Q: What does PBEsol+DMFT give for Co13Ti3 (P-6m2) (P = 16 GPa)?
A: The maximum PM-phase persistent d-shell moment is 0.513 Bohr magnetons, the largest unscreened (instantaneous) d-shell local moment is 1.616 Bohr magnetons and the quasi-particle mass in units of the bare band mass is 1.682.

Q: What does SevenNet-0+D3(BJ) (machine-learned potential) give for CAsF5N2OSe2 (P21/c) (remark: without LO-TO splitting)?
A: The highest phonon wavenumber at q = 0 (without LO–TO splitting) is 1437 cm⁻¹.

Task: estimate the MS1 result for ordered MgSi0.5Ge0.5PAs (P1) (P1 site ordering, fraction of unlike pairs = 50%) (remark: doubtful: it includes the strain energy of another functional's geometry).
Answer: enthalpy of formation -0.4 eV per atom

Task: estimate the r²SCAN-L result for Ga2Ir3Zr (P4/mmm) (P = 5 GPa).
Answer: atomic volume 15 Å³/atom

Q: What does rVV10 give for calcium oxide (-2.4% biaxial strain parallel to (110))?
A: The calculated min. direct gap is 3.841 eV.
Experimentally, unstrained CaO (NaCl structure, Fm-3m) has a smallest direct gap of 6.88 eV (2 K, at X).

Task: estimate the MGGAC result for ScInS2 (P63/mmc).
Answer: average electron effective mass 0.42 m_0

Task: estimate the GGA-PBEsol result for Pb2GeO4 (I4/mmm) (remark: doubtful).
Answer: hole effective mass mh* harmonically averaged over directions 0.762 m_0

Q: What does MACE-MPA-0 (machine-learned potential) give for ordered Sn0.5Ge0.5Se0.5Te0.5 (R3m) (-1% biaxial strain parallel to (10-10))?
A: The atomic volume is 28 Å³/atom.

Task: estimate the GGA-PBEsol result for TaNbCo4 (P63mc) (spins ferromagnetic).
Answer: enthalpy of formation -0.2 eV per atom

Task: estimate the vdW-DF3-opt2 result for SnCa6Sr6Si5 (P-6) (-1.5% biaxial strain parallel to (0001)).
Answer: E_strain 3.347 meV atom⁻¹ and mean in-plane stress (negative in compression) -1.197 GPa

Q: What does r²SCAN+D3(BJ) give for ordered W0.75Mo0.25S2 (Imm2) (-2% biaxial strain parallel to (010)) (remark: doubtful)?
A: The average electron effective mass is 0.52 m_0.

Task: estimate the optB86b-vdW result for SnV2TiS8 (P2/m) (remark: doubtful: it includes the strain energy of another functional's geometry).
Answer: enthalpy of formation -0.9 eV per atom